DFT results

compound; space group; system; functional; remark; result
NbGa; I4_1/amd; -; PET-OMat-S (machine-learned potential); -; "c44 57.65 GPa; Poisson's ratio (Hill) 0.280; longitudinal wave velocity of the polycrystalline aggregate 5.625 km/s; speed of sound (shear waves, polycrystal) 3.109 km/s; Debye characteristic temperature from elastic data 402.2 K"
Na2SrSeS; P-3m1; 2 + 2 superlattice; PET-OMat-S (machine-learned potential); -; bulk modulus B 33 GPa
GaBiS; C2/m; -; HSE06+D3; -; mean separation ⟨d⟩ between sulfur and its 3 closest neighbors 2.389 Å
HfNbSeSTe2; P3m1; 2/2 superlattice; r2SCAN+rVV10; -; "N(E) within ~0.4 eV of EF 0.445 states/eV per atom; shear modulus (VRH average) 23.09 GPa; modulus of elasticity (Hill average) 56.26 GPa; c11 103.6 GPa; c12 20.84 GPa; c13 11.28 GPa"
Sc4AuAg2Cd; R-3m; -; AM05; doubtful: it includes the strain energy of another functional's geometry; enthalpy of formation -0.4 eV per atom
RhAl2; Fm-3m; -; DFT-HSE06; -; N(E) within ~0.4 eV of EF 0.385 states/eV per atom
Cs2Cu2SSe; Amm2; -; AM05; doubtful: it includes the strain energy of another functional's geometry; enthalpy of formation -0.7 eV per atom
CuInSeS; Pmm2; 1/1 superlattice; PBEsol+D3(BJ); -; Debye characteristic temperature from elastic data 246.4 K
NbFeCo4; F-43m; -; DFT-HSE06; -; calculated energy band gap 0.0 eV
Ta3Pt; Pm-3n; -; DFT-HSE06; -; N(E) within ~0.4 eV of EF 0.733 states/eV per atom
MgHgCd2Se4; P222_1; 2/2 superlattice; DFT-PBEsol; -; effective mass of electrons 0.06 m_e
GdNiSn; P6_3/mmc; -; DFT-r2SCAN; -; total magnetic moment per atom 2.4 μB/atom
K4Sn2Ge2As2SbP; Cm; 1/1 superlattice; DFT-PBEsol; -; enthalpy of formation -0.3 eV per atom
Ca2LaGeN; P4/mmm; -; BLYP; -; enthalpy of formation -1.0 eV per atom
cubic CaGeO3 perovskite; -; -; HLE17; -; effective mass of electrons 0.21 m_e
Mg3ZnSe2S2; Cmm2; 1/1 superlattice; GW (G0W0@PBEsol); -; "lowest photon energy hν with α ≥ 10 μm⁻¹ 4.761 eV; R(589 nm) 13.23 %; refractive index at 589 nm 2.143; 589 nm extinction coefficient 0.000; refractive index at 193 nm 2.949; 193 nm extinction coefficient 1.116"
Ni2CuSn; Amm2; -; TM; -; N(E) within ~0.4 eV of EF 0.582 states/eV per atom
Rb4ZnCdPbSn; Cm; -; PET-MAD-S 1.6 (machine-learned potential); -; Debye characteristic temperature from elastic data 114.4 K
Ba3STeSe; P2/m; 1/1 superlattice; SOGGA11-X; -; calculated energy band gap 4.1 eV
PtZn3; I4/mmm; -; DFT-r2SCAN; -; enthalpy of formation -0.4 eV per atom
KInAs; C2/m; -; DFT (LDA); doubtful: the gap is so narrow that the bands may be inverted; directional harmonic mean hole mass ⟨1/mh*⟩⁻¹ 0.691 m_e
Ba2SrMgSe4; P2/m; -; vdW-DF2; doubtful: it includes the strain energy of another functional's geometry; enthalpy of formation -2.0 eV per atom
LaAgPb; P6_3mc; -; v2-sregTM; -; N(E) within ~0.4 eV of EF 0.253 states/eV per atom
U2CuNiP4; P-4m2; 1/1 superlattice; DFT-PBEsol; -; atomic volume 16 Å3/atom